First-principles data

At the r²SCAN+rVV10//rev-vdW-DF2 level, the dissociation of adsorbed CH3CH2CH2 into adsorbed CH3CH2CH and H on Ir(211) (remark: not checked against measurements) shows a reaction energy with each species adsorbed separately of -0.54 eV.

At the PBE0-D3(BJ) level, gaseous [FeBr2]2 (remark: a ground state's spin is unsure) shows a permanent electric dipole moment of 0.01 D, an ε_HOMO of -8.09 eV, a calculated ε_LUMO − ε_HOMO of 4.88 eV, a ZPE correction to the electronic energy of 11.0 kJ mol⁻¹, a standard absolute molar entropy, 298 K of 453 J/(mol K) and a strongest IR band position (harmonic) of 340 cm^-1.

At the DFT-LDA level, perovskite BaTiO3 with 2 interstitial H and 1 Ba vacancy in 8 formula units (lowest arrangement found, stress-free, space group P1, pseudocubic axes a ≤ b ≤ c) (remark: not checked against measurements; includes local shifts around the defects) shows a mean Ti polar displacement ⟨ua⟩ of 0.021 angstrom, an average Ti polar off-centering along b of 0.096 angstrom and an average c-axis polar displacement of titanium atoms of 0.104 angstrom.

According to r²SCAN+rVV10, Pt substitutional at the Mo site of freestanding single-layer 2H-MoSe2 (remark: such values missed their lab check) has a (1+/2+) level relative to the valence band maximum of -0.60 eV, a (1+/2+) level's depth below the conduction band minimum of 2.17 eV, an absolute (+2/+1) transition level (vacuum level = 0) of -6.18 eV, a (0/1+) level relative to the valence band maximum of 0.21 eV, a (0/1+) level's depth below the conduction band minimum of 1.36 eV and an absolute (+1/0) transition level (vacuum level = 0) of -5.37 eV.

At the HSE06 ΔSCF on r²SCAN geometries level, As on O's site in beta-Ga2O3 (space group C2/m) (charge -1, on the O site with 3 Ga at 1.84 to 1.94 Å, atom: Ga with 3 O at 1.85 to 1.87 Å and 1 As at 2.25 Å, 2.2 Å from the defect) (remark: such values missed their lab check, which had only other elements) shows a Ga 2p XPS chemical shift vs. the equivalent site in the defect-free crystal of -0.75 eV and a Ga 2p core-level binding energy shift relative to the average over Ga sites in the perfect crystal of -0.70 eV.

At the r²SCAN+rVV10//rev-vdW-DF2 level, the SiHI3* → SiHI2* + I* step on the Si-terminated RhSi(011) slab (MnP prototype, axes b < a < c) (remark: the same calculation in rev-vdW-DF2 missed its lab check; no saddle was found on the path; the top lies below the separated reactants or products) shows a ΔE_max of the proposed path vs. adsorbed reactant of -0.04 eV and an E_max of the proposed path vs. gas-phase reactant of -0.97 eV.

According to rev-vdW-DF2, the band of the antisymmetric N-C stretch of CH3 bonded to N (mixed with the skeletal bend at Si bonded to two C and two N; one mode per cell) at the reacting site after the step N-H* + SiMe2(NMe2)2 → N-SiMe2(NMe2)* + HNMe2 on (0001) surface of β-Si3N4 bearing 6.0 NH2 and 6.0 NH per square nanometer (cell area 1.5 nm²) (remark: such values missed their lab check in r2SCAN+rVV10; the product may have lower forms) has a vibrational frequency in the harmonic approximation of 1161 cm^-1.

At the transition-state theory with Eckart tunneling on ωB97M-V//ωB97X-D3(BJ) level, the gas-phase reaction Al(CH3)3 + Si(NH2)(OSiH3)3 → Al(NHSi(OSiH3)3)(CH3)2 + CH4 (second reactant: a molecular model of an amino group on oxide; surface modeled: silicon oxynitride) (remark: not checked against measurements) shows a log10 of the per-collision reaction probability at 100 °C in the high-pressure limit of -8.3, a log10 of the per-collision reaction probability at 200 °C in the high-pressure limit of -8.1, a log10 of the per-collision reaction probability at 300 °C in the high-pressure limit of -7.9 and a log10 of the per-collision reaction probability at 400 °C in the high-pressure limit of -7.8.

According to r2SCAN meta-GGA, the γ-line for a rigid shift of 1/2[1-11] on the (110) plane of NiAl (nickel monoaluminide) (space group Pm-3m) (ε∥ = +2% (biaxial, in-plane, tension positive)) (remark: not checked against measurements) has an unstable stacking energy, atoms relaxed only perpendicular to the fault plane of 930 mJ/m², a normalised shear displacement at the peak of the γ-line, out-of-plane relaxation only of 0.6, a theoretical shear strength from the maximum slope of the γ-surface slip path, with relaxation only perpendicular to the slip plane of 10.19 GPa and a γ-surface energy at the full slip vector, atoms relaxed only perpendicular to the slip plane of 815 mJ/m².

At the transition-state theory on rev-vdW-DF2//r²SCAN+rVV10 (no better than guessing on published processes) level, the initial uptake of tetrakis(dimethylamido)hafnium after the inhibitor bis(dimethylamino)dimethylsilane (100 Pa; a full layer wherever it stays) on bare TiN(100) versus amorphous HfO2 with 6.7 OH per nm² (precursor at 10 Pa) (remark: this method missed its lab check on sticking probabilities; first steps on ideal surfaces, not a film's selectivity; one patch of a glass that a learned potential made; the limits are for a further step that takes 1 s or no time; this approach missed its lab check on selectivity; uptake on HfO2 is rough; uptake on TiN(100) is rough) shows a lower-bound estimate of the decadic logarithm of the uptake-rate ratio of TiN(100) to HfO2 at 150 °C of 12.8, a lower-bound estimate of the decadic logarithm of the uptake-rate ratio of TiN(100) to HfO2 at 250 °C of 12.5, a lower-bound estimate of the decadic logarithm of the uptake-rate ratio of TiN(100) to HfO2 at 350 °C of 12.3, an upper bound on log10(r_TiN(100)/r_HfO2) at 150 °C of 20.4, an upper bound on log10(r_TiN(100)/r_HfO2) at 250 °C of 18.7 and an upper bound on log10(r_TiN(100)/r_HfO2) at 350 °C of 17.5.

At the LAK + Boltzmann transport with a constant mean free path level, La2C3 (space group I-43d) (r2SCAN structure) (remark: not checked against measurements) shows a [ρ(B) − ρ(0)]/ρ(0) (orbital, B ⊥ J, mean of three axes, Bλ = 100 T nm) of 3.1 %, a [ρ(B) − ρ(0)]/ρ(0) (orbital, B ⊥ J, mean of three axes, Bλ = 1000 T nm) of 76 %, an orbital magnetoresistance with field parallel to current (average of three axes, B times mean free path = 100 T nm) of 1.4 % and an orbital magnetoresistance with field parallel to current (average of three axes, B times mean free path = 1000 T nm) of 19 %.

At the CCSD(T)//ωB97X-D3(BJ) level, dissociative electron attachment to gas-phase S3 yielding S2⁻ + S (parent molecule: trisulfur) (remark: not checked against measurements; spin-contaminated) shows a thermochemical onset at 0 K of 0.83 eV.

At the dielectric-dependent range-separated hybrid r²SCAN level, Ta on W's site beside an adatom of H in free-standing monolayer 2H-WSe2 shows a favoured charge state q for EF in the middle of the gap of 0.00 e, a most positive stable charge state of 0.00 e and a smallest stable q (signed) of -1 e.

According to r2SCAN meta-GGA, an O atom (bonded to 3 In; 3.65 Å from the defect) at an O vacancy (charge +2; the missing O was bonded to 1 In, 1 Ga and 1 Zn; nearest metals Zn at 2.1 Å, Ga at 2.4 Å, In at 2.5 Å, In at 3.0 Å and Zn at 3.0 Å) in amorphous In-Ga-Zn oxide (In:Ga:Zn = 4:2:3) (remark: such values missed their lab check; a learned potential made the glass) has a ¹⁷O quadrupole coupling constant (C_Q) of 4.22 MHz and a ηQ of 0.20.

According to RPBE on rescaled rev-vdW-DF2 geometries, S in place of one Co atom 3.0 Å below the Co/Si-terminated CoSi(100) surface (S relaxes off the site) (remark: the same calculation in rev-vdW-DF2 missed its lab check on pure metals) has a segregation energy E_seg with respect to the same type of site at a depth of 4.3 Å (negative if this site is favoured) of -0.88 eV.

According to transition-state theory on rev-vdW-DF2//r²SCAN+rVV10, the reaction O-H* + SiMe3Cl → O-SiMe3* + HCl (SiMe3Cl = chlorotrimethylsilane) on a-Al2O3 (7.2 OH/nm²) (A = 1.11 nm², P = 10 Pa) (remark: this method missed its lab check on sticking probabilities; a lower path may exist; one patch of a glass that a learned potential made; other bonds change too; the slab has a lower form) has a log₁₀ of the net reaction rate per surface site (s⁻¹) at 150 °C, side reactions ignored of -0.9, a log₁₀ of the net reaction rate per surface site (s⁻¹) at 250 °C, side reactions ignored of -1.0, a log₁₀ of the net reaction rate per surface site (s⁻¹) at 350 °C, side reactions ignored of -1.1 and a log₁₀ of the net reaction rate per surface site (s⁻¹) at 450 °C, side reactions ignored of -1.1.

According to PBE0-D3(BJ)//ωB97X-D3(BJ), the gas-phase reaction MoF6 + SiH3NHSiH3 → Mo(N(SiH3)2)F5 + HF (second reactant: a molecular model of an imide bridge; surface modeled: silicon nitride) (remark: not checked against measurements) has a 298 K reaction enthalpy of 21.7 kJ mol⁻¹.

At the one-shot HSE06 on r²SCAN+rVV10 orbitals and geometries level, an unsupported (110) nanosheet of 10 cation layers taken from cubic rock-salt MgO (Fm-3m) (+2% in-plane biaxial strain, unpassivated) (remark: not checked against measurements; the k-mesh can miss a band edge) shows a depth of the bulk conduction band minimum below the mean vacuum level of the two faces of 0.36 eV.

At the PBEsol + Boltzmann transport with a constant relaxation time level, Ba4Bi3 (space group I-43d) (r2SCAN structure) (remark: the same calculation in r2SCAN missed its lab check on Hall coefficients for a constant mean free path; without dispersion, so weakly bound layers or chains may lie too far apart) shows an ordinary low-field Hall coefficient RH at 295 K (negative for electrons) of 54.4 ×10⁻¹⁰ m³/C.

According to r2SCAN meta-GGA, the Ru(hcp)/Mo(bcc) interface in the (0001)/(001) orientation (stack given from the bottom upwards, 5:3 matched surface cells, coherency strain up to 2.6%, azimuthal misorientation 14° between successive crystals' close-packed rows) (remark: an idealized interface; a lower structure may exist) has an out-of-plane layer separation Δz across the Mo-on-Ru interface of 0.32 angstrom and a minimum Ru–Mo separation between the underlying Ru and the overlying Mo of 2.46 angstrom.

At the optB88-vdW//r²SCAN+rVV10 level, the reaction Ru(EtCp)* + H2 → RuH* + EtCpH on hydroxylated monoclinic ZrO2(-111), with 4.5 bridging OH per nm², carrying the product of O-H* + Ru(EtCp)2 → O-Ru(EtCp)* + EtCpH (1.33 nm² supercell) (remark: not checked against measurements; a lower path may exist; the precursor's own reaction is doubtful) shows an ETS − EIS, with the adsorbed state as initial state (IS) of 1.17 eV and a ΔE‡ relative to the separated reactants of 1.06 eV.

According to a mean-field microkinetic model on r²SCAN+rVV10//rev-vdW-DF2 (worse than guessing on published processes), the thermal ALD cycle Rh(acac)(CO)2 / purge / NH3 / purge for Rh on Rh(211) (doses: 10 Pa for 2 s then 100 Pa for 10 s, with 5 s purges, acac: acetylacetonate) (remark: this model missed its lab check; every site acts as a step edge in the model; the precursor already loosens a ligand as it lands; the model has no sink for the precursor's carbon, so any that stays limits growth; saturation is unsure, as dense layers rebuild the surface; the slab's lower magnetic state isn't used; self-limited growth) has a net Rh GPC at 400 °C of 3.2 atoms/nm².

According to PBE0-D3(BJ)//ωB97X-D3(BJ), the gas-phase dissociative electron attachment e⁻ + WOF4(OMe2) → WF4(OMe2)⁻ (as loosely held pieces) + O (remark: not checked against measurements) has a thermochemical onset at 0 K of 5.70 eV.

According to scalar-relativistic r²SCAN, an isolated pair of neutral Zn and Cd atoms (lowest electronic state found) has an energy gap between the two lowest electronic configurations found at 1.5 Å of 0.13 eV, an energy gap between the two lowest electronic configurations found at 1.6 Å of 0.37 eV and an energy gap between the two lowest electronic configurations found at 1.8 Å of 0.77 eV.